Computed values

DFT (PBEsol) run on vacancy-ordered double perovskite rubidium hexabromostannate (111) surface (space group Fm-3m, No. 225), 6.1 Å thick film finished: electron affinity = 4.70 eV